Calculations on monoclinic NaLuW<sub>2</sub>O<sub>8</sub> (sodium lutetium tungsten oxide) (No. 15) with DFT-HSE06 yield a theoretical band gap of 5.0 eV.
With r²SCAN+rVV10, we obtain for orthorhombic WTa<sub>7</sub>BTe (No. 63) an E<sub>form</sub> of -0.3 eV per atom.